DFT results

LaAg5Se4 (space group Immm) was studied in DFT-r2SCAN (remark: elastically unstable), where its volumetric mass density equals 6.76 g/cm^3.